Computed values

* NbIrAl2 (space group P4/mmm, no. 123): r²SCAN mean atomic volume 15.0 Å³/atom
* In3Ga11 (space group Immm, no. 71): r²SCAN reflectivity at 450 nm 89 %, reflectivity at 550 nm 89 %, reflectivity at 633 nm 88 %, reflectivity at 650 nm 88 %
* LaYPt2Ga2 (space group P-3m1, no. 164): r²SCAN principal EFG component V_zz at the La site -7.63 ×10²¹ V/m², La quadrupolar asymmetry parameter η_Q 0.00, La NQCC (absolute value) 38.0 MHz, highest nuclear quadrupole resonance frequency of lanthanum 8.14 MHz, principal EFG component V_zz at the Y site -0.31 ×10²¹ V/m², Y quadrupolar asymmetry parameter η_Q 0.00
* HfTi2Nb2 (space group P21/m, no. 11): r²SCAN mean Bader atomic volume of hafnium 19.0 Å3, mean Bader atomic volume of titanium 14.3 Å3, mean Bader atomic volume of niobium 22.7 Å3
* TiVCr (space group Amm2): r²SCAN partial DOS of Ti 3d states at E_F per eV and Ti atom 1.36, partial DOS of V 3d states at E_F per eV and V atom 0.99, partial DOS of Cr 3d states at E_F per eV and Cr atom 0.81
* V4Co5As5 (space group I-4, no. 82): r²SCAN principal EFG component V_zz at the V site 0.67 ×10²¹ V/m², V quadrupolar asymmetry parameter η_Q 0.61, V NQCC (absolute value) 0.843 MHz, highest nuclear quadrupole resonance frequency of vanadium 0.174 MHz
* LaRhSi (space group Pnma, no. 62): r²SCAN wavelength of the reflectance dip 640 nm, dip reflectivity R_dip 44 %
* Ca2Ni3RuGe4 (space group P-4m2, no. 115): r²SCAN minimum Ni–Ge interatomic distance 2.39 Å, minimum Ru–Ge interatomic distance 2.42 Å, minimum Ca–Ni interatomic distance 3.10 Å